Calculated properties

[r2SCAN] tetragonal Sn₂Hf₂Ca₃SrO₁₂ (space group P4̄, No. 81) (remark: doubtful: it includes the strain energy of another functional's geometry): energy of mixing from Sr2HfSnO6 and Ca2HfSnO6 in the I4/m structure = 3.358 meV/atom